1. Co2Ir3 (R-3m): r²SCAN Fermi-level density of states 0.99 per eV per atom
2. Hf2Zn2Al (Cmmm): r²SCAN Fermi-level density of states 0.45 per eV per atom
3. Rh2Pd3Pt2 (C2/m): r²SCAN Fermi-level density of states 1.00 per eV per atom
4. CaPdZn2 (Cmcm): r²SCAN Fermi-level density of states 0.47 per eV per atom